Calculated properties

crystal, symmetry, case, method, remark, result
amorphous SnO2, -, "reaction Sn-O + HF → Sn-F + H-O of one molecule with one Sn-O bond, at one 1.97 Å bond picked for a low product, with the attacked Sn bonded to 5 O, and the leaving O to 2 Sn at an angle of 142° to the bond", r2SCAN on r2SCAN+rVV10 geometries, the same calculation in r2SCAN+rVV10 missed its lab check on reaction energies; a learned potential made the glass; other bonds change too; the search is unsure in glasses with a metal; the molecule splits at another bond first; the attacked bond doesn't fully break, overall reaction energy from the free gas molecule and guest-free glass to the product (negative if downhill) -1.65 eV
Se vacancy near the interface of amorphous HfO2 on monolayer WSe2, -, "1.6 Å into the monolayer WSe2 from interface 1, at a site bonded to 3 W, Fermi level at the VBM of monolayer WSe2, against trigonal Se", r2SCAN+rVV10, one site in one model; not checked against measurements, defect formation energy in charge state 0 3.21 eV; defect formation energy in charge state -1 4.19 eV; defect formation energy in charge state -2 5.65 eV
beta-Si3N4, P63/m, "vacancy of Si, in its lowest form at each charge", r²SCAN, the supercell may bias an open shell's anisotropy; not checked against measurements, "lowest principal value of the defect elastic dipole, q = -1, Fermi energy at the valence-band maximum (expansion positive) -10.0 eV; intermediate principal value of the force dipole tensor (elastic dipole, positive for dilation of the crystal) in the -1 charge state, EF at the valence band top 0.5 eV; P1 in the -1 charge state for EF = Ev (elastic dipole principal values ordered P1 ≥ P2 ≥ P3, positive for dilatation of the crystal) 3.5 eV"
dissociation of SiI3* into SiI2* and I* on the Si-terminated TiSi(210) surface (lattice parameters b < c < a), -, -, optB88-vdW//rev-vdW-DF2, not checked against measurements; an adsorbate has partly split; a bond is so stretched that an adsorbate may be little more than its pieces, ΔrE for separately adsorbed species -0.26 eV